PBEsol predicts that the (100) surface of FeCoNi in C2/m (6.0 Å film) has a surface energy of 2.32 J m-2.

r2SCAN gives a (010)-oriented monoclinic GST surface in Cm, #8 (12.0 Å film) a surface energy of 0.13 J m-2.

PBEsol gives the (11-20) surface of Al2PSb in R3m (6.2 Å film) a surface energy of 0.71 J m-2.

CHGNet 0.3.0 (machine-learned potential) gives a (110)-oriented θ-alumina surface (5.7 Å film) a surface energy of 1.16 J m-2. Experimentally, Al2O3 (phase not stated) has a mean surface energy of 0.905 J/m² (face).

MACE-MPA-0 (machine-learned potential) predicts that the (001) surface of CrB in Cmcm (7.2 Å film) has a surface energy of 3.59 J m-2.

PBEsol gives a (100)-oriented orthorhombic ordered Ta0.5Nb0.5N surface in Imm2, #44 (5.9 Å film) a surface energy of 3.27 J m-2.

PBE gives a (001)-oriented body-centered tetragonal indium surface (13.9 Å film) a surface energy of 0.36 J m-2. In experiments on In (I4/mmm), the mean surface energy is 0.674 J/m² (high temperature, near melting point).

PBEsol gives a (110)-oriented half-Heusler ScAuSn surface in F-43m, #216 (11.3 Å film) a surface energy of 1.47 J m-2.

LDA gives the (11-20) surface of ZrSiC2 in R3m (6.6 Å film) (remark: doubtful: it includes the strain energy of another functional's geometry) a surface energy of 1.69 J m-2.

PET-MAD-S 1.6 (machine-learned potential) predicts that the (11-20) surface of Sn2Si3C2Ge3 in R3m (3.7 Å film) has a surface energy of 0.55 J m-2.

AM05 gives a (111)-oriented fcc silver surface (7.2 Å film) (remark: doubtful: it includes the strain energy of another functional's geometry) a surface energy of 0.93 J m-2. In experiments on Ag (Fm-3m), the mean surface energy is 1.13 J/m² (solid-vapor interface).

rev-vdW-DF2 gives the (10-10) surface of hcp Hf in P63/mmc (21.9 Å film) (remark: doubtful: it includes the strain energy of another functional's geometry) a surface energy of 2.11 J m-2.

revPBE gives a (100)-oriented orthorhombic B3As2Sb surface in Imm2, #44 (5.2 Å film) (remark: doubtful: it includes the strain energy of another functional's geometry) a surface energy of 1.18 J m-2.

LDA predicts that a (101)-oriented tetragonal PtCuAl4 surface in P4/mmm, #123 (13.4 Å film) (remark: doubtful: it includes the strain energy of another functional's geometry) has a surface energy of 1.38 J m-2.

PBEsol gives a (001)-oriented B20 PtAl surface (9.8 Å film) (remark: doubtful: it includes the strain energy of another functional's geometry) a surface energy of 1.81 J m-2.

PBE predicts that the (10-10) surface of 2H-AuAlO2 in P63/mmc (12.7 Å film) has a surface energy of 0.84 J m-2.